1. Si$_{0.5}$Ge$_{0.5}$(100)(2×1) with two H per dimer (one on each atom), etch step (*Si)GeH3 → *SiH + GeH2(g) (GeH2 leaving; once the site has reacted with 2 H2), on the Ge atom starting with three Ge–H bonds (1.53, 1.53, 1.54 Å) and one Ge–Si bond (2.39 Å), rupture of the 1.53 and 2.39 Å bonds, 1.22 nm² per cell: HSE06-D3(BJ)//r2SCAN+rVV10 (remark: r2SCAN+rVV10 missed its lab check on desorption; may include the relief of strain in an etched pit; one random arrangement of the alloy) net energy change of the reaction ending in isolated products 2.17 eV
2. a-TiO$_2$ with a surface OH coverage of 4.1 per nm², reaction [C2H5O]* + Ru(tmm)(CO)3 → [C2H5O]Ru(tmm)(CO)2* + CO (Ru(tmm)(CO)3 = tricarbonyl(trimethylenemethane)ruthenium) at a full inhibitor layer of ethanol (bound by EtOH + OH* → C2H5O* + H2O; 4.1 per nm²), 1.46 nm² supercell: optB88-vdW//r2SCAN+rVV10 (remark: not checked against measurements; one patch of a glass that a learned potential made) final-state energy with products adsorbed, relative to reactants at infinite separation 0.46 eV
3. dissociation of adsorbed CH$_2$CHC(O)CHCCHC into adsorbed CHCHC(O)CHCCHC and H on Ru(0001): rev-vdW-DF2 (remark: not checked against measurements) reaction energy with each species adsorbed separately -0.26 eV
4. the reaction N2H4* → 2 NH2* on Rh(111) precovered with 6.0 Cl per nm², 1.01 nm² cell: r2SCAN+rVV10//rev-vdW-DF2 (remark: not checked against measurements; the slab's lower magnetic state isn't used) reaction energy with each species adsorbed separately -0.63 eV
5. decomposition of surface-bound cyclo[CH(SiCl)CHCHCHCH] to surface cyclopentadienyl and surface SiCl on TaSi$_2$(10$\bar{1}$2) terminated by Si: rev-vdW-DF2 (remark: not checked against measurements) reaction energy with each species adsorbed separately -0.06 eV
6. H-terminated Si(111) except at the reaction site, reaction SnCl4(g) → SnCl3* + Cl* (dissociative adsorption) at two neighbouring top atoms (bare Si and bare Si), 1.15 nm² surface cell: HSE06-D3(BJ)//r2SCAN+rVV10 (remark: not checked against measurements) reaction energy from separated reactants to product -3.63 eV
7. a-SiO$_2$ with a surface OH coverage of 4.1 per nm², reaction O-H* + MoCl5 → O-MoCl4* + HCl at a full inhibitor layer of butanoic acid (bound by nPrCOOH + OH* → C4H7O2* + H2O; 3.4 per nm²), less one molecule per cell,, 1.45 nm² supercell: r2SCAN+rVV10 (remark: not checked against measurements; one patch of a glass that a learned potential made; the separated products may be too high; the slab has a lower form) ΔE$_r$ for non-interacting reactants going to non-interacting products -0.70 eV
8. hydrogenated amorphous Si network (H$_{12}$Si$_{108}$) in which 10% of the atoms are H, reaction Si-H + HF → Si-F + H2 of one molecule with one Si-H bond, minimum over the sampled bonds of this type: r2SCAN on r2SCAN+rVV10 geometries (remark: the same calculation in r2SCAN+rVV10 missed its lab check on reaction energies; a learned potential made the glass; some cells of the glass have a lower form) net reaction energy (zero at infinitely separated molecule and glass, byproduct evolved as free gas, exothermic negative) -1.12 eV